monoclinic HfO2 (space group P21/c), Nb on Hf's site next to a vacancy of O, on the O site with 4 Hf neighbours at a mean 2.20 Å, net spin 2 μB at charge -1 and 1 μB at charge -2 by DD-r2SCAN (remark: such values missed their lab check) → vertical optical ionization energy, electron to the conduction band, initial charge state -2 1.48 eV
β-silicon nitride (space group P6_3/m, No. 176), substitutional As on the N site, N site in a shell of 3 Si, mean radius 1.74 Å, charge states -1 and -2 with net moments of 1 μB and 0 μB respectively, the -2 state being metastable by DD-r2SCAN (remark: one charge is never the lowest (negative U); such values missed their lab check) → vertical optical ionization energy, electron to the conduction band, initial charge state -2 3.08 eV, vertical transition energy for radiative hole capture, initial charge state -2 3.87 eV
4H-silicon carbide, substitutional Cr on the Si site, Si_k site, net magnetic moment 3 μB when the charge is -1 and 4 μB when it is -2 by DD-r2SCAN (remark: such values missed their lab check) → vertical optical ionization energy, electron to the conduction band, initial charge state -2 0.65 eV, vertical transition energy for radiative hole capture, initial charge state -2 2.85 eV
beta-gallium oxide (space group C2/m, No. 12), oxygen divacancy, O sites with 3 Ga ligands, mean bond length 1.91 Å, and 3 Ga ligands, mean bond length 1.87 Å, net spin moment 0 μB when the charge is +2 and 1 μB when it is +1 by HISS (remark: one charge is never the lowest (negative U); such values missed their lab check) → vertical optical ionization energy, electron to the conduction band, initial charge state +1 2.54 eV
baddeleyite (zirconia), substitutional S on the O site, O site in a shell of 3 Zr, mean radius 2.09 Å, charge states +6 and +5 with net moments of 0 μB and 1 μB respectively, the +6 state being metastable by DD-r2SCAN (remark: it has rearranged away from the named sites; one charge is never the lowest (negative U); an unsure charge correction; the host also self-traps holes; such values missed their lab check) → vertical valence-band-to-defect transition energy, initial charge +6 4.82 eV
alpha-quartz silica, complex of H in an interstitial position and substitutional B on the Si site, spin state with total moment 1 μB for defect charge -1 and 0 μB for defect charge -2 by HSE06 hybrid DFT (remark: one charge is never the lowest (negative U); it has rearranged away from the named sites; the pair isn't bound at some charges; such energies were too low in their lab check) → vertical optical ionization energy, electron to the conduction band, initial charge state -2 4.91 eV, vertical transition energy for radiative hole capture, initial charge state -2 2.91 eV
alpha-alumina, substitutional Os on the Al site, M_tot = 1 μ_B at q = -4, M_tot = 2 μ_B at q = -5, metastable state at q = -4 by HSE06 hybrid DFT (remark: one charge is never the lowest (negative U); the same atoms are lower as another defect; a lower electronic state was found; an unsure charge correction; such energies were too low in their lab check) → vertical optical ionization energy, electron to the conduction band, initial charge state -5 3.27 eV, vertical transition energy for radiative hole capture, initial charge state -5 4.84 eV
ordered Hf0.5Zr0.5O2 (space group Pc, No. 7), substitutional Mn on the Hf site, spin state with total moment 2 μB for defect charge +1 and 3 μB for defect charge 0 by r2SCAN meta-GGA (remark: the spin is unsure; may be a broken-symmetry spin state; the host also self-traps holes; such energies were too low in their lab check) → vertical valence-band-to-defect transition energy, initial charge +1 1.11 eV
hexagonal lanthanum oxide, substitutional Zn on the La site, spin state with total moment 3 μB for defect charge +2 and 2 μB for defect charge +1 by HISS (remark: the same atoms are lower as another defect; the spin is unsure; the host also self-traps holes; such values missed their lab check) → vertical valence-band-to-defect transition energy, initial charge +2 2.30 eV
diamond cubic silicon (space group Fd-3m, No. 227), Ni substitutional, spin state with total moment 1 μB for defect charge -1 and 2 μB for defect charge -2 by HSE06 hybrid DFT (remark: the spin is unsure; such energies were too low in their lab check) → vertical optical ionization energy, electron to the conduction band, initial charge state -2 0.26 eV, vertical transition energy for radiative hole capture, initial charge state -2 0.88 eV
rutile TiO2 (space group P42/mnm), Ag on Ti's site, net spin 0 μB at charge +1 and 1 μB at charge 0 by HSE06 hybrid DFT (remark: the same atoms are lower as another defect; depends on the cell's size; the host also self-traps holes; such energies were too low in their lab check) → vertical valence-band-to-defect transition energy, initial charge +1 1.60 eV